First-principles data

When a substitutional silicon impurity at the gallium site (SiGa) in MgLaPd₂Ga (space group #119) (1 in 5) is calculated with SG4, the density of states within about 0.4 eV of the Fermi level is 0.597 states/eV per atom. When Zr4RhGe (space group I422) is calculated with HISS+SOC, the density of states within about 0.2 eV of the Fermi level is 0.649 states/eV per atom. We ran MACE-MPA-0 (machine-learned potential) on ZnGeSbAs (space group I212121) and found that its transverse speed of sound in a polycrystal is 1.933 km/s and its elastic Debye temperature is 216.9 K. We ran SevenNet-0 (machine-learned potential) on Mn2NiAl3 (space group P4/mmm) and found that its elastic constant C44 is 97.38 GPa, its Poisson's ratio (Hill average) is 0.345, its longitudinal speed of sound in a polycrystal is 6.248 km/s, its transverse speed of sound in a polycrystal is 3.041 km/s and its elastic Debye temperature is 434.3 K. When a substitutional indium impurity at the zinc site (InZn) in Cd₃ZnS₃Se (space group #8) (1 in 4) is calculated with r2SCAN, the substitution energy is 1.2 eV. We ran LDA on the (0001) surface plane of Co₂Ga₂Sn (space group #164) (4.9 Å film) and found that its density of states within about 0.2 eV of the Fermi level is 0.679 states/eV per atom. We ran SOGGA11 on a neutral silicon vacancy (VSi) (next to 9 Mo and 1 Ni) in Mo₉NiSi₆ (space group #5) (32-atom cell) and found that its density of states within about 0.4 eV of the Fermi level is 0.649 states/eV per atom. When Ga₂Al₂Te₅Se (space group #1) is calculated with PET-OMat-S (machine-learned potential), the transverse speed of sound in a polycrystal is 1.657 km/s and the elastic Debye temperature is 172.5 K. When the (100) surface plane of Fe₇Ni₃ (space group #12) (6.3 Å film) is calculated with HSE06 (remark: doubtful), the spin polarisation near the Fermi level is -52.72 %. When Au substituting for Cu (next to 12 Cu) in AgCu4 (space group I4/mmm) (1 in 20) is calculated with HSE06, the substitution energy is -0.3 eV. When Ag₃Sn (space group #194) is calculated with r2SCAN-L, the density of states within about 0.4 eV of the Fermi level is 0.271 states/eV per atom. When a substitutional tungsten impurity at the hafnium site (WHf) in HfNbNiGe₂ (space group #12) (1 in 6) is calculated with HSE06, the substitution energy is 2.6 eV. We ran HSEsol on the (101̄0) surface plane of NiWP₂ (space group #194) (11.5 Å film) (remark: doubtful: it includes the strain energy of another functional's geometry) and found that its surface energy is 2.2 J/m². We ran r2SCAN+rVV10 on a sheet of TiMn2S6 (space group C2/m) (1 layer) and found that its energy of formation is -1.1 eV per atom. We ran HSE06 on a substitutional tin impurity at the gallium site (SnGa) (site 3 of 3) in Ga₃Al₅P₄As₄ (space group #1) (1 in 6) (remark: doubtful: it includes the strain energy of another functional's geometry) and found that its substitution energy is 2.0 eV. We ran PBEsol on the (110) surface of Fe4Ge (space group I4/m) (4.4 Å film) and found that its net moment is 2.0 μB per atom. We ran PBEsol on neutral titanium on the hafnium site (TiHf) (next to 2 C and 4 N) in TiHfCN (space group #25) (32-atom cell) and found that its density of states within about 0.4 eV of the Fermi level is 0.290 states/eV per atom. We ran HSE06 on CdHgSSe (space group #156) and found that its theoretical smallest direct gap is 0.705 eV. We ran MS1 on a neutral yttrium vacancy (VY) in Mg₃Y₃PtPd₂ (space group #157) (54-atom cell, from the pure elements) (remark: doubtful: it includes the strain energy of another functional's geometry) and found that its defect formation energy is 2.8 eV. When the (112̄0) surface plane of PbRu₂O₆ (space group #162) (10.5 Å film) is calculated with HISS, the electron affinity is 5.4 eV. We ran r2SCAN-L on a substitutional cadmium impurity at the aluminum site (CdAl) (site 3 of 3) in InGaAl₂P₄ (space group #115) (1 in 8) and found that its theoretical widest gap near the Fermi level is 1.541 eV and its theoretical gap between filled and empty levels is 0.000 eV. When the (100) surface of K2HgSeTe (space group P21/m) (15.9 Å film) is calculated with PBEsol, the surface energy is 0.1 J/m². We ran rSCAN on a neutral Ta-on-Fe antisite in Ta3Fe (space group Pm-3n) (32-atom cell) and found that its density of states within about 0.4 eV of the Fermi level is 0.744 states/eV per atom. We ran LDA on the (110) surface plane of PdAl₄Si (space group #141) (4.2 Å film) (remark: doubtful: it includes the strain energy of another functional's geometry) and found that its surface energy is 1.3 J/m². When a substitutional manganese impurity at the molybdenum site (MnMo) (next to 4 Mo and 4 Nb) in TaNb₂Mo₃ (space group #65) (1 in 12) is calculated with r2SCAN+rVV10, the density of states within about 0.4 eV of the Fermi level is 0.707 states/eV per atom. We ran OFR2 on NbCr₂Se₂S₄ (space group #8) and found that its net moment is 0.6 μB per atom. When a (100) film of PdZrAs2 (about 8 Å thick (on the ordered crystal's own axes), with Zn for the outermost Pd) is calculated with PBEsol (remark: doubtful), the work function is 4.6 eV. When Sn₃GeSi₉C (space group #8) is calculated with r2SCAN, the volume is 21 Å³ per atom. We ran r2SCAN+D3(BJ)-ATM on neutral selenium on the tin site (Se_Sn) (next to 4 S and 2 Se) in VSn₃S₆Se₂ (space group #8) (24-atom cell, from the pure elements) (remark: doubtful: it includes the strain energy of another functional's geometry) and found that its defect formation energy is 2.0 eV. We ran PBEsol on neutral zirconium on the manganese site (Zr_Mn) in MnV₂ZrO₆ (space group #146) (40-atom cell, from the pure elements) and found that its defect formation energy is -3.4 eV. When La₂AsTe (space group #59) is calculated with PBEsol, the theoretical band gap is 0.0 eV. We ran LDA (VWN) on the (110) surface plane of Ni₅As (space group #12) (4.1 Å film) (remark: doubtful: it includes the strain energy of another functional's geometry) and found that its surface energy is 2.0 J/m².